Simulation summary

Crystal & Space group & System & experimental value & Theory & Remark & Result \\
\hline
AlGa2LaO6 & #148 & - & - & DFT-HSE06 & - & calculated band gap 5.46 eV \\
Al2MnMoPt4 & #99 & - & - & PET-OMat-S (machine-learned potential) & - & Voigt–Reuss–Hill shear modulus 60.63 GPa; E_Hill 164.0 GPa; c11 227.1 GPa; c12 169.7 GPa; c13 146.5 GPa; c33 287.5 GPa \\
HfMo7 & P4/mmm & - & - & DFT-PBEsol & - & mean atomic volume 15.8 Å^3/atom \\
Al2IrMg4Pt & #187 & - & - & DFT (LDA) & - & density of states N(E) averaged over approximately E_F ± 0.2 eV 0.439 states/eV per atom \\
HfAl3C2N2 & C2/m & on the lattice of HfMo3C2N2 & - & HISS & - & density of states N(E) averaged over approximately E_F ± 0.2 eV 0.134 states/eV per atom \\
Ag3BiO4 & P-43m & - & - & DFT-HSE06 & - & density of states N(E) averaged over approximately E_F ± 0.2 eV 0.260 states/eV per atom \\
Ba3Mg2Cu2As4 & P-3m1 & +2% uniaxial strain along [11-20], other dimensions held & - & DFT-PBEsol & - & strain energy per atom 3.137 meV per atom; σ (uniaxial, tension positive) 2.008 GPa \\
Al2Mg2S6Zn & #12 & - & - & SCAN & doubtful: it includes the strain energy of another functional's geometry & heat of formation -1.29 eV per atom \\
MnRh4CuGa2 & P4/mmm & - & - & DFT-PBEsol & - & density of states N(E) averaged over approximately E_F ± 0.2 eV 0.778 states/eV per atom; spin polarisation in the vicinity of the Fermi level 52.57 %; maximum spin magnetic moment on a single atom 3.297 μ_B; magnetocrystalline anisotropy energy E_MCA (positive favors an easy axis) -0.096 meV per atom; magneto-crystalline anisotropy energy (MAE) per volume (positive values favour an easy axis) -1.169 MJ/m³; m_L (most magnetic element) 0.041 μ_B \\
IrKS2 & #164 & - & - & DFT-HSE06 & - & lattice parameter along the a axis 3.672 Å; c 6.930 Å; theoretical density 6.063 g cm⁻³; avg. NN distance r_NN 2.590 Å \\
Fe3Ni2Pt & #51 & - & - & PBEsol+DMFT & - & long-time d-shell moment in the paramagnet (maximum over sites) 2.361 μ_B; largest instantaneous d-shell moment m_inst 2.666 μ_B \\
Al2Mn3Si & #65 & in the unit cell of Mn3Al2Ge & - & HSEsol & - & density of states N(E) averaged over approximately E_F ± 0.2 eV 0.429 states/eV per atom; spin polarisation in the vicinity of the Fermi level -44.26 %; maximum spin magnetic moment on a single atom 3.383 μ_B \\
BrCs2F6Fe & #139 & AFM, alternating (110) planes & - & DFT-PBEsol & doubtful: the cells may differ in a second way, such as a distortion that only some of them made, so their differences needn't come from the stated change & mean atomic volume 19.8 Å^3/atom \\
C4H11NO2S & #31 & - & - & r2SCAN+D3(BJ) & - & electron effective mass 0.98 m_e \\
Zr3Co4Si4 & Immm & -2.4% biaxial strain in the (001) plane & - & DFT-r2SCAN & - & mean atomic volume 13.5 Å^3/atom \\
scheelite strontium tungstate & - & uniaxial [110] strain of +3%, laterally clamped & - & DFT-r2SCAN & - & directionally averaged hole effective mass (harmonic mean) 2.547 m_e; strain energy per atom 4.811 meV per atom; σ (uniaxial, tension positive) 3.524 GPa \\
MgS2Sn & #123 & - & - & DFT-PBEsol & - & density of states N(E) averaged over approximately E_F ± 0.4 eV 0.081 states/eV per atom; energy per atom referenced to the Pmmm atomic arrangement 40.05 meV per atom \\
Ac2BrIO8Sc4 & #139 & - & - & MACE-MPA-0+D3(BJ) (machine-learned potential) & without LO-TO splitting & highest Γ-point phonon frequency 649 cm⁻¹ \\
AgCo6Ni & #123 & - & - & DFT-PBEsol & - & mean atomic volume 11.2 Å^3/atom \\
InPd2Sn & #123 & - & - & MACE-MPA-0 (machine-learned potential) & - & heat of formation -0.30 eV per atom \\
CdHg4S2Se4Zn & #8 & +4.5% isotropic strain within the (100) plane & - & PET-MAD-S 1.6 (machine-learned potential) & - & strain energy per atom 25.23 meV per atom; mean biaxial stress (tension positive) 3.250 GPa \\
HfNb2WC3 & R3m & at 3 GPa & - & revTPSS & - & density of states N(E) averaged over approximately E_F ± 0.2 eV 0.409 states/eV per atom \\
Re3Pt12Ni & P4/mmm & - & - & DFT-HSE06 & doubtful & mean atomic volume 14.9 Å^3/atom \\
MnPt7 & #65 & +1.5% equibiaxial strain in (001), other strain components zero & - & DFT-PBEsol & - & net magnetization 0.55 μB/atom \\
Al2TlZr & #123 & - & - & DFT (LDA) & - & wavenumber of the lowest-lying optical phonon at the Brillouin zone centre (negative if imaginary) 96.72 cm⁻¹ \\
Hf3O8Ti & #65 & in the unit cell of Hf3ZrO8 & - & DD-r2SCANH & - & calculated band gap 3.41 eV \\
In3N2As & I-4m2 & - & - & DFT-r2SCAN & - & compression modulus 100 GPa \\
PdNiIn4 & P4/mmm & - & - & DFT-PBEsol & - & mean atomic volume 20.3 Å^3/atom \\
H3Li3MoO3 & #146 & - & - & WC & - & calculated lowest direct bandgap 2.875 eV \\
orthorhombic-I HfO2 & Pbca & - & HfO2 (phase not stated): band gap 5.8 eV & DFT-PBEsol & - & calculated band gap 4.31 eV \\
Mg4SeTe4Zn & #8 & +0.75% isotropic strain within the (001) plane & - & DFT-r2SCAN & - & electron effective mass 0.19 m_e \\
CrSbZr & #62 & [010] axis strained uniaxially by -0.8% & - & DFT-HSE06 & - & maximum spin magnetic moment on a single atom 3.662 μ_B \\